DFT results

crystal & system & method & remark & oxygen 1s ionisation energy referred to the vacuum level and calibrated against one measured line [eV] \\
\hline
α-cristobalite SiO$_2$(101) slab with a surface F density of 4.9 atoms/nm² & surface O atom (bonded to 2 Si; 2.5 Å below the surface's top heavy atom; one of 16 alike) & HSE06 ΔSCF on r²SCAN+rVV10 geometries & its lab check passed, but had no case like this & 539.20 \\